Simulation summary

## aqueous [ZrCl5(H2O)]⁻, octahedral, singlet
ωB97M-V/SMD//B3LYP-D4 with no outer waters results
lowest Zr–Cl bond order (Wiberg): 0.74
maximum Zr–Cl Wiberg bond index: 0.88
Wiberg bond index between zirconium and the aqua ligand: 0.32